Compound; Space group; Case; Method; Remark; Effective mass of electrons [m0]; experiment
SrGeCl4; P4/nmm; -; optB88-vdW; -; 0.60; -
SnGeBi4Te8; -; 2D sheet, uniaxially strained in-plane by +3%, normal to a shortest lattice vector; GLLB-SC; -; 0.13; -
Sc5AlIn2N8; P2; biaxially strained by -1.5% in the (001) plane; PBE; -; 0.44; -
Zn6S5Se; P3m1; biaxially strained by -3% in the (0001) plane; GLLB-SC; -; 0.20; -
anatase-type SnO2; I41/amd; biaxially strained by +2.4% in the (001) plane; PBE; -; 0.23; unstrained SnO2 (P42/mnm): electron mass 0.3 m_e (density-of-states)
Ga2Al2GeO8; C2/m; at 3 gigapascals; PBEsol; -; 0.34; -
MgCdZn2Te4; Cm; -; GLLB-SC; -; 0.13; -
Al2S3; R3; -; PBEsol+D3(BJ); -; 0.43; -
monoclinic AgSbS2; C2/c; [001] axis strained uniaxially by -0.75%; r2SCAN; -; 0.59; -
Sc5GaN6; C2/m; sheared by +4.5% between the [001] and [010] axes; PBE; doubtful: the gap is so narrow that the bands may be inverted; 0.24; -
WMoTe4; -; sheet; RPBE; -; 0.41; -
Li2TaNbO6; R-3; at 6 GPa; PBEsol; -; 0.61; -
KYO2; R-3m; -; PBEsol; -; 0.70; -
CaSeO4; P6222; -; PW91; -; 0.59; -
GaAl2N3; Immm; +0.8% uniaxial strain along [100]; r2SCAN; -; 0.39; -
Pb2ZnF6; Immm; -; GLLB-SC; -; 0.70; -
ordered Mo0.75W0.25Te2; Imm2; -; r2SCAN+rVV10; doubtful; 0.50; -
ordered Hf0.5Zr0.5Se2; -; 2D sheet; PBE; doubtful; 0.30; -
Na2Cu2TeO6; C2/m; -; r2SCAN; doubtful; 5.54; -
RbBF4; Cmcm; -; r2SCAN; -; 0.63; -
chalcopyrite BeSiN2; -; [001] axis strained uniaxially by -0.8%; PBE; -; 0.36; -
ordered Sn0.5Si0.5O2; Pmn21; biaxially strained by -1% in the (001) plane; PBE+D3; -; 0.29; -
Pb2HfSnO6; P4/mmm; at 10 GPa; revTPSS; -; 0.26; -
ordered W0.5Mo0.5O3; P21/m; biaxially strained by +2.25% in the (001) plane; rev-vdW-DF2; -; 0.74; -